Task: estimate the PBEsol result for ZnNiIn4O8 [F-43m].
Answer: near-Fermi-level density of states (DOS, window half-width ≈ 0.4 eV) 0.220 states/eV per atom, DOS spin polarization near EF -97.79 %, highest spin moment of any atom 1.556 Bohr magnetons and ZnIn2O4–NiIn2O4 mixing energy (Fd-3m endmembers as reference) 0.177 meV/atom

Task: estimate the r²SCAN result for an antimony substitutional on germanium in A15 Nb3Ge (substitution level 1/8) (remark: doubtful).
Answer: near-Fermi-level density of states (DOS, window half-width ≈ 0.4 eV) 0.917 states/eV per atom

Q: What does SCAN give for a neutral oxygen interstitial in Al [Fm-3m] (27 atoms/cell)?
A: The near-Fermi-level density of states (DOS, window half-width ≈ 0.4 eV) is 0.359 states/eV per atom.

Q: What does LDA give for a 2D slab of Hf2ZrNb2S10?
A: The near-Fermi-level density of states (DOS, window half-width ≈ 0.4 eV) is 0.312 states/eV per atom.

Q: What does PBEsol give for a nitrogen substitutional on carbon (next to 3 Mo and 3 Ti) in TiMo3Al2C2 [P3m1] (substitution level 1/8)?
A: The near-Fermi-level density of states (DOS, window half-width ≈ 0.4 eV) is 0.457 states/eV per atom.

Q: What does r²SCAN give for Zr2Pt2Si3Ge [Pm]?
A: The near-Fermi-level density of states (DOS, window half-width ≈ 0.4 eV) is 0.312 states/eV per atom.

Task: estimate the r²SCAN result for Bi substituting for Sn in VCo2Sn [Fm-3m] (1 in 8).
Answer: near-Fermi-level density of states (DOS, window half-width ≈ 0.4 eV) 0.582 states/eV per atom, DOS spin polarization near EF 98.02 %, total spin moment ms of the cell 25 Bohr magnetons and highest spin moment of any atom 1.202 Bohr magnetons

Q: What does PBE give for a neutral vacancy on the nitrogen sublattice (next to 2 Ti and 4 Zr) in ZrTiN2 [P4/mmm] (32 atoms/cell)?
A: The near-Fermi-level density of states (DOS, window half-width ≈ 0.4 eV) is 0.411 states/eV per atom.

Task: estimate the r²SCAN+D3(BJ) result for a phosphorus substitutional on selenium (site 1 of 6) in NbW3S2Se6 [P3m1] (substitution level 1/18).
Answer: near-Fermi-level density of states (DOS, window half-width ≈ 0.4 eV) 0.298 states/eV per atom

Q: What does PBEsol give for a neutral vacancy on the tantalum sublattice in TaCr2 [P63/mmc] (36 atoms/cell)?
A: The near-Fermi-level density of states (DOS, window half-width ≈ 0.4 eV) is 0.923 states/eV per atom.

Q: What does r²SCAN give for a neutral vacancy on the iridium sublattice in IrPt7 [Cmmm] (32 atoms/cell)?
A: The near-Fermi-level density of states (DOS, window half-width ≈ 0.4 eV) is 1.367 states/eV per atom.

Q: What does PBE give for a neutral vacancy on the silicon sublattice in SnPb2SiGe4 [Amm2] (32 atoms/cell)?
A: The near-Fermi-level density of states (DOS, window half-width ≈ 0.4 eV) is 0.378 states/eV per atom.